We ran PBE on Nb2CN [#25] (-1% biaxial strain in the (100) plane) and found that its min. optical phonon freq. at Γ (imag. as negative) is 186.8 cm⁻¹.

We ran PBE+D3 on Li2O [Fm-3m] (+3.6% biaxial strain in the (110) plane, other dimensions held) and found that its min. optical phonon freq. at Γ (imag. as negative) is 370.6 cm⁻¹.

We ran PET-OMat-S+D3(BJ) (machine-learned potential) on ScCuTe2 [P3m1] (+2% uniaxial strain along [11-20], other dimensions held) and found that its min. optical phonon freq. at Γ (imag. as negative) is 67.67 cm⁻¹.

We ran SevenNet-l3i5 (machine-learned potential) on TaNbW5Mo [R3m] and found that its min. optical phonon freq. at Γ (imag. as negative) is 88.97 cm⁻¹.

We ran rSCAN on half-Heusler HfPtGe and found that its min. optical phonon freq. at Γ (imag. as negative) is 171.9 cm⁻¹.

We ran GFN1-xTB (tight binding) on hexagonal diamond elemental tin (-2% biaxial strain in the (11-20) plane) and found that its min. optical phonon freq. at Γ (imag. as negative) is 13.00 cm⁻¹.

We ran MACE-MPA-0 (machine-learned potential) on TiMoAl [F-43m] and found that its min. optical phonon freq. at Γ (imag. as negative) is 142.5 cm⁻¹.

We ran WC on TiVCN [P4/mmm] and found that its min. optical phonon freq. at Γ (imag. as negative) is 253.0 cm⁻¹.

When CuLi2Sb [#225] is calculated with MACE-MPA-0 (machine-learned potential), the min. optical phonon freq. at Γ (imag. as negative) is -51.84 cm⁻¹.

When In2Ga5AlP8 [#156] is calculated with PET-OMAD-S (machine-learned potential), the min. optical phonon freq. at Γ (imag. as negative) is 31.95 cm⁻¹.

When SnSi4C5 [#156] is calculated with PET-OMat-S (machine-learned potential), the min. optical phonon freq. at Γ (imag. as negative) is 107.8 cm⁻¹.

We ran r2SCAN on tungsten monocarbide [#186] and found that its min. optical phonon freq. at Γ (imag. as negative) is 37.36 cm⁻¹.

We ran PBE on ZnSiN2 [R3m] and found that its min. optical phonon freq. at Γ (imag. as negative) is 172.9 cm⁻¹.

When NbW4 [#12] is calculated with PET-MAD-S 1.6 (machine-learned potential), the min. optical phonon freq. at Γ (imag. as negative) is 117.2 cm⁻¹.

We ran revPBE on Ga2NAs [#115] (+3.38% shear strain between [100] and [001]) and found that its min. optical phonon freq. at Γ (imag. as negative) is 92.81 cm⁻¹.

When In3PAs2 [Pmm2] (+1% biaxial strain in the (001) plane) is calculated with PBEsol, the min. optical phonon freq. at Γ (imag. as negative) is 41.29 cm⁻¹.